Calculated properties

crystal, case, theory, remark, result
"initially bare monoclinic HfO2(-111), after adding 10.7 HCl per nm²", "one impact of a neutral 25 eV Ar atom, impacting along the normal, with in-plane distances of 1.65 Å from Cl (1.4 Å below the surface top) and 0.67 Å from H (4.0 Å below the surface top), at 0 K", PBEsol on r2SCAN geometries, "not checked against measurements; a longer run might end differently; one trajectory, not a mean", "total-energy difference, final state (relaxed slab, departed species at rest) minus initial state (undisturbed slab, free projectile) 2.21 eV"
clean Si(100)-p(2×2) with buckled dimers, "one impact of a neutral 50 eV Ne atom, at normal incidence, lateral offsets 1.79 Å from Si at the top and 0.84 Å from Si 1.4 Å down from the top, surface at 0 K", RPBE on r2SCAN geometries, "not checked against measurements; not converged with the k-mesh; one trajectory, not a mean", "net energy change after the Ne impact: relaxed slab with the Ne plus whatever left it at rest, minus pristine slab plus free Ne 9.46 eV"